Computed values

gas-phase protolysis WH(NH2)Cp2 + NH3 → W(NH2)2Cp2 + H2
functional: ωB97X-D3(BJ)
W-N distance (new bond in the first product): 2.07 Å
W-N Mayer bond order (new bond in the first product): 1.03
Hirshfeld charge on the W in the first product: 0.41 e
H-H distance (new bond in the second product): 0.76 Å
H-H Mayer bond order (new bond in the second product): 1.00